formula  method  remark  thermochemical onset at 0 K [eV]
gas-phase dissociative ionization e⁻ + Ni(MeCp) → Ni⁺ + MeCp + 2 e⁻  PBE0-D3(BJ)//ωB97X-D3(BJ)  not checked against measurements  10.38
dissociative (e,2e) reaction of gas-phase CBrI2 leading to neutral CBrI and the I⁺ ion  CCSD(T)//ωB97X-D3(BJ)  not checked against measurements  11.99
gas-phase dissociative electron attachment e⁻ + TiCp2Cl2 → TiCpCl2 + Cp⁻  r2SCAN-D4//ωB97X-D3(BJ)  not checked against measurements  0.65
the gas-phase ion-pair formation e⁻ + WF2Cl → WFCl⁺ + F⁻ + e⁻  PBE0-D3(BJ)//ωB97X-D3(BJ)  not checked against measurements  10.51
gas-phase ion-pair dissociation e⁻ + PH2I → PH2⁺ + I⁻ + e⁻  PBE0-D3(BJ)//ωB97X-D3(BJ)  not checked against measurements  9.20
gas-phase dissociative ionization e⁻ + ZnEt2(OMe2) → ZnEt(OMe2)⁺ + C2H5 + 2 e⁻  r2SCAN-D4//ωB97X-D3(BJ)  not checked against measurements  7.84
gas-phase dissociative electron attachment e⁻ + Se(OH)(OMe) → Se(OMe)⁻ + OH  B2GP-PLYP-D3(BJ)//ωB97X-D3(BJ)  not checked against measurements  1.03
the gas-phase ion-pair formation e⁻ + AlCl(OEt) → Al(OEt)⁺ + Cl⁻ + e⁻  r2SCAN-D4//ωB97X-D3(BJ)  not checked against measurements  8.10
the gas-phase dissociative electron attachment e⁻ + BMeBr2 → BBr2 + CH3⁻  CCSD(T)//ωB97X-D3(BJ)  not checked against measurements  4.38
the gas-phase ion-pair formation e⁻ + Si(NMe2)2(OiPr) → Si(NMe2)(OiPr)⁺ + NMe2⁻ + e⁻  r2SCAN-D4//ωB97X-D3(BJ)  not checked against measurements  9.10
the gas-phase dissociative ionization e⁻ + BMe2 → BMe⁺ + CH3 + 2 e⁻  CCSD(T)//ωB97X-D3(BJ)  not checked against measurements  11.91
gas-phase ion-pair formation e⁻ + Te(NMe2)2 → Te(NMe2)⁺ + NMe2⁻ + e⁻  CCSD(T)//ωB97X-D3(BJ)  not checked against measurements  8.68
dissociative electron attachment to gas-phase Rh(NO) giving NO⁻ and Rh  PBE0-D3(BJ)//ωB97X-D3(BJ)  not checked against measurements; a ground state's spin is unsure; an atom's spin-orbit lowering may be too small  2.23
the gas-phase dissociative ionization e⁻ + Rh(MeCp)(CO) → Rh(CO) + MeCp⁺ + 2 e⁻  B2GP-PLYP-D3(BJ)//ωB97X-D3(BJ)  not checked against measurements; a ground state's spin is unsure  11.10
the gas-phase dissociative electron attachment e⁻ + SbH2(vinyl) → SbH(vinyl) + H⁻  PBE0-D3(BJ)//ωB97X-D3(BJ)  not checked against measurements  2.04
the gas-phase dissociative ionization e⁻ + SnMe3(vinyl) → SnMe2(vinyl) + CH3⁺ + 2 e⁻  ωB97M-V//ωB97X-D3(BJ)  not checked against measurements  12.70
the gas-phase dissociative ionization e⁻ + RhBr3 → RhBr2⁺ + Br + 2 e⁻  ωB97M-V//ωB97X-D3(BJ)  not checked against measurements; a ground state's spin is unsure  11.25
the gas-phase dissociative ionization e⁻ + AlCl(OEt) → AlCl + OEt⁺ (rearranged) + 2 e⁻  CCSD(T)//ωB97X-D3(BJ)  not checked against measurements  9.16
the gas-phase dissociative electron attachment e⁻ + HfH3(SH) → HfH3⁻ + SH  B2GP-PLYP-D3(BJ)//ωB97X-D3(BJ)  not checked against measurements; a ground state's spin is unsure  3.88
gas-phase ion-pair formation e⁻ + SiMe2(nBu) → SiMe2⁻ + nBu⁺ (rearranged) + e⁻  PBE0-D3(BJ)//ωB97X-D3(BJ)  not checked against measurements  9.15
gas-phase reaction e + Pt(C2H4)(CO)2 → C2H4⁺ + Pt(CO)2 + 2e  B2GP-PLYP-D3(BJ)//ωB97X-D3(BJ)  not checked against measurements  11.42
the gas-phase dissociative electron attachment e⁻ + SeH(OEt) → Se(OEt) + H⁻  ωB97M-V//ωB97X-D3(BJ)  not checked against measurements  2.16
reaction Ru(CO)(N2)(g) + e⁻ → Ru(CO)⁺(g) + N2(g) + 2e⁻  PBE0-D3(BJ)//ωB97X-D3(BJ)  not checked against measurements  8.55
reaction AlCl(OH2)(g) + e⁻ → AlCl⁺(g) + H2O(g) + 2e⁻  ωB97M-V//ωB97X-D3(BJ)  not checked against measurements  9.60